DFT results

1. Cu2SCl (space group P-4m2), (001) surface: r²SCAN work function 6.3 eV
2. Y4ZrRu2N (space group C2/c), (10-1) surface: r²SCAN work function 2.8 eV
3. Cu1 Ga8 Sc2(001) (space group P4/mmm, No. 123): r²SCAN work function 4.5 eV
4. Ba1 Os2 Si2(111) (space group Pnma, No. 62): r²SCAN work function 3.3 eV
5. Heusler AgAuZn2(111): r²SCAN work function 4.2 eV
6. As1 Sc1(10-11) (space group P6_3/mmc, No. 194): r²SCAN work function 3.2 eV
7. Pt6Si5 (space group P21/m), (103) surface: r²SCAN work function 4.8 eV
8. C54 TiSi2(001): r²SCAN work function 3.6 eV; vs expt.: TiSi2 (Fddd): work function = 3.95 eV
9. Ge2 Te3(11-26) (space group R-3m, No. 166): r²SCAN work function 4.9 eV
10. Nb3SiO6F6 (space group Im-3m), (100) surface: r²SCAN work function 5.2 eV
11. In3 Te4(0001) (space group R-3m, No. 166): r2SCAN+rVV10 work function 5.1 eV
12. L12 Cu3Al(110): r²SCAN work function 4.6 eV
13. Be3 Mn1(20-21) (space group P6_3/mmc, No. 194): r²SCAN work function 4.6 eV
14. Bi1 Rh3 Sn2(0001) (space group P-62m, No. 189): r²SCAN work function 4.2 eV
15. Sn1 Te2 Ti5(112) (space group I4/mcm, No. 140): r2SCAN+rVV10 work function 3.7 eV
16. Fe3 Pt1(110) (space group Fm-3m, No. 225): r²SCAN work function 4.9 eV
17. H6 K1 Ni2 Sr1(110) (space group Fm-3m, No. 225): r²SCAN work function 3.0 eV
18. Ag2 Cs3(11-4) (space group C2/m, No. 12): PBEsol work function 2.3 eV
19. N2 Ti5(11-1) (space group C2/c, No. 15): r²SCAN work function 3.4 eV
20. alpha-MnBi(21-30): r²SCAN work function 4.2 eV
21. I2 La4 Te3(0001) (space group P-3m1, No. 164): r2SCAN+rVV10 work function 3.7 eV
22. pyrite-type FeSe2(110), without spin polarization: LDA work function 5.1 eV
23. Zr3N2 (space group R-3c), (11-23) surface: r²SCAN work function 3.6 eV
24. Bi1 Sn4(01-18) (space group R-3m, No. 166): r²SCAN work function 4.2 eV